4H-silicon carbide, Hg dopant on a Si site (Hg_{Si}), 4H polytype, charge -1, spin 1/2, on the hexagonal site of Si, about C1 symmetry, nucleus: Si with 4 C at 1.85 to 1.89 Å, 1.85 Å from the atom with the most spin; hybrid DFT (HSE06) (remark: rough, as it's sensitive to the k-mesh; the isotropic part lacks core polarization); smallest-magnitude principal value of the ²⁹Si hyperfine tensor: 25.3 MHz; ²⁹Si hyperfine parameter A2 (principal values ordered by magnitude): 27.6 MHz; silicon-29 hyperfine interaction along the principal axis of strongest coupling: 28.5 MHz